First-principles data

- Ge2Mn6P(10-10) surface (P-62m), t_film = 10.9 Å: r²SCAN WF 4.3 eV
- HfTiNiSi2 (I-4m2), Nb substituting for Hf, 1 in 5: HSE06 substitution energy 0.7 eV
- Al8Ni3 (C2/m), Cu_{Ni} (next to 12 Al), sublattice concentration 1/9: LDA near-Fermi-level density of states (DOS, window half-width ≈ 0.4 eV) 0.459 states/eV per atom
- MgPd4Sb3Sr2 (P-4m2), neutral V_{Sb} (5-fold site), supercell size: 30 atoms: LDA near-Fermi-level density of states (DOS, window half-width ≈ 0.4 eV) 0.423 states/eV per atom
- ordered Ga1.5Al0.5NSb (P1), neutral V_{N} (site 2 of 4), supercell size: 32 atoms: BLYP near-Fermi-level density of states (DOS, window half-width ≈ 0.4 eV) 0.213 states/eV per atom
- Al2As6Ga3In (Pm), neutral As_{Ga} (site 1 of 3), 48-atom supercell, referenced to the pure elements: r²SCAN E_form 2.2 eV
- SrRu2O6 (P-31m), Cl substituting for O, 1 in 18: rev-vdW-DF2 net spin magnetic moment per cell 1.065 Bohr magnetons, maximum atom-resolved spin moment 0.543 Bohr magnetons
- In2Al3BAs6 (Cm), neutral Al-on-In antisite (site 2 of 2), 36-atom cell: HSE06 theoretical largest gap near EF 1.200 eV, theoretical E_gap (HOMO-LUMO) 1.200 eV
- Fe3Mg2P (R-3m), neutral V_{P}, 24-atom supercell, referenced to the pure elements: mBEEF (remark: not the ground state; doubtful: it includes the strain energy of another functional's geometry) E_form 3.4 eV
- Ag2CuPS4 (I-4): HSE03 theoretical Eg 2.2 eV
- InMg2Pt2Zn (P-4m2): PBEsol (remark: doubtful) near-Fermi-level density of states (DOS, window half-width ≈ 0.4 eV) 0.402 states/eV per atom, formation energy referenced to the F-43m phases of MgPtIn and MgPtZn 23.20 meV per atom
- Ba5P2Sb (Fmmm): vdW-DF-cx near-Fermi-level density of states (DOS, window half-width ≈ 0.4 eV) 0.525 states/eV per atom